First-principles data

Formula & System & Theory & Remark & Difference between the polarities in the two interfaces' mean electron barrier (polarized up minus down) [eV] \\
\hline
(111)-oriented polar orthorhombic HfO₂ (space group Pca2_1) between short-circuited (0001)-oriented ruthenium electrodes & 6 cation planes thick, hcp Ru strained to fit the film, abrupt single-domain model, polarization counted from cubic fluorite, with 1 O removed for each outermost cation at its top interface & TASK on r²SCAN+rVV10 geometries & not checked against measurements & -0.35 \\
a shorted capacitor of wurtzite Al0.67Sc0.33N (0001) between Ti-ended TiN(111) electrodes & 8 cation planes thick, ordered alloy with zigzag chains of the rarer cation, rock-salt TiN strained to fit the film, abrupt single-domain model, with Sc in place of all the outermost cations at its top interface & PBEsol on r²SCAN+rVV10 geometries & not checked against measurements; the electrode is strained by up to 5.6%; carriers spilled into the film in r2SCAN+rVV10, so barriers and fields reflect a pinned band edge, not the interface & 0.27 \\